Computed values

Crystal & System & Functional & Remark & Result \\
\hline
Si(100)-(2×1) slab fully Cl-capped at the dimers, one Cl per dimer atom & etch step (*Si)2(*SiCl)GeCl + HCl(g) → (*Si)2GeCl2 + *SiHCl (HCl breaking the Ge-Si dimer bond; Ge in place of the reacting Si atom), 1.18 nm² supercell & transition-state theory on rev-vdW-DF2//r²SCAN+rVV10 & r2SCAN+rVV10 missed its lab check on barriers; a lower path may exist & log10(rate/s⁻¹) per free site, from the gas at 1 Torr and 25 °C -24.1; log10(rate/s⁻¹) per free site, from the gas at 1 Torr and 250 °C -12.5; log10(rate/s⁻¹) per free site, from the gas at 1 Torr and 600 °C -6.1; log10 of the rate constant (s⁻¹) from the adsorbed state at 25 °C -17.5; log10 of the rate constant (s⁻¹) from the adsorbed state at 250 °C -4.9 \\
amorphous SiO₂ surface with 4.1 OH nm⁻² & etch step (*O)SiF3 + HCl(g) → *OH + SiClF3(g) (HCl breaking the last Si-O back bond; once the site has reacted with 2 HF), one Si at the site coordinated before the step to F at 1.57, 1.57 and 1.57 Å and O at 1.59 Å, 1.45 nm² simulation cell & transition-state theory on rev-vdW-DF2//r²SCAN+rVV10 & r2SCAN+rVV10 missed its lab check on barriers; one patch of a glass that a learned potential made; one site of one small amorphous model; the surface is metastable, as it has a lower form & log10(rate/s⁻¹) per free site, from the gas at 1 Torr and 25 °C -14.5; log10(rate/s⁻¹) per free site, from the gas at 1 Torr and 250 °C -7.5; log10(rate/s⁻¹) per free site, from the gas at 1 Torr and 600 °C -3.6; log10 of the rate constant (s⁻¹) from the adsorbed state at 25 °C -13.4; log10 of the rate constant (s⁻¹) from the adsorbed state at 250 °C -2.4; log10 of the rate constant (s⁻¹) from the adsorbed state at 600 °C 3.4 \\